With PBE+D3(BJ), we obtain for AlB3N3As [Pmm2] (remark: doubtful) a hole mass (harmonic mean over directions) of 0.392 m_e.
Calculations on ordered Sn0.5Si0.5O2 [C2] (+2% axial strain in the [001] direction) with GGA-PBEsol (remark: doubtful) yield a hole mass (harmonic mean over directions) of 6.065 m_e.
With GGA-PBEsol, we obtain for Ga2AlBN4 [Pm] ((001) in-plane biaxial strain of -2%) (remark: doubtful) a hole mass (harmonic mean over directions) of 0.593 m_e.
With GFN1-xTB (tight binding), we obtain for a free-standing 2D crystal of ordered W0.5Mo0.5S2 (uniaxially strained in-plane by -2%, normal to a shortest lattice vector) (remark: doubtful) a hole mass (harmonic mean over directions) of 0.821 m_e.
With GGA-PBE, we obtain for La4HfZr2O12 [R-3] (-1% axial strain in the [11-20] direction) a hole mass (harmonic mean over directions) of 1.129 m_e.
Calculations on MgZn2O3 [P3m1] with GGA-PBEsol yield a hole mass (harmonic mean over directions) of 0.728 m_e.
With optB88-vdW, we obtain for AlB3N4 [Pmm2] (external pressure of 4 GPa) (remark: doubtful) a hole mass (harmonic mean over directions) of 1.187 m_e.
Calculations on SnSi6C7 [R3m] ((11-20) in-plane biaxial strain of +2%) with GGA-PBE yield a hole mass (harmonic mean over directions) of 0.592 m_e, an energy relative to the unstrained cell of 13.13 meV/atom and a mean in-plane stress, positive in tension of 9.129 GPa.
With PBEsol+SOC, we obtain for cubic BaZrO3 (+2.25% axial strain in the [001] direction) (remark: doubtful) a hole mass (harmonic mean over directions) of 1.273 m_e.
Calculations on ordered MgHf0.5Zr0.5O3 [P4/mmm] with GGA-PBEsol (remark: doubtful) yield a hole mass (harmonic mean over directions) of 1.633 m_e.
With GGA-PBEsol, we obtain for ordered Mg0.4Cd0.6Te [R3m] (-2% axial strain in the [0001] direction) a hole mass (harmonic mean over directions) of 0.261 m_e, an energy relative to the unstrained cell of 2.069 meV/atom and a uniaxial stress, positive in tension of -0.908 GPa.
With DFT-LDA, we obtain for ScAlO3 [R32] (external pressure of 8 GPa) (remark: doubtful) a hole mass (harmonic mean over directions) of 1.723 m_e.
With DFT-LDA, we obtain for AlNbO4 [Imm2] ((001) in-plane biaxial strain of +2%) (remark: doubtful) a hole mass (harmonic mean over directions) of 3.284 m_e.
With r2SCAN meta-GGA, we obtain for a free-standing 2D crystal of MoSSe (under an in-plane biaxial strain of +1%) a hole mass (harmonic mean over directions) of 2.569 m_e, an energy relative to the unstrained cell of 3.024 meV/atom and a mean in-plane stress, positive in tension of 1.549 N/m.
Calculations on ordered GeZr0.5Ti0.5O3 [I4mm] with r2SCAN meta-GGA yield a hole mass (harmonic mean over directions) of 0.681 m_e.
Calculations on AuGaO3 [C2/c] with GGA-PBE yield a hole mass (harmonic mean over directions) of 1.187 m_e.